First-principles data

With r²SCAN ΔSCF, we obtain for a Ga atom (with a share of the trapped electrons; neighbours O at 1.84, 1.87 and 1.90 Å; nearest metal In at 2.61 Å; 1.88 Å from the defect) at an O vacancy (charge 0; the missing O was bonded to 2 In and 1 Ga; nearest metals In at 1.5 Å, Ga at 1.9 Å, Zn at 3.0 Å, In at 3.1 Å and Ga at 3.4 Å) in low-density amorphous structure of InGaZnO4 at 4.75 grams per cubic centimetre (remark: not checked against measurements; a learned potential made the glass; includes a lasting rearrangement of the glass) an EB(Ga 2p) − ⟨EB(Ga 2p, defect-free film)⟩ of -0.52 eV.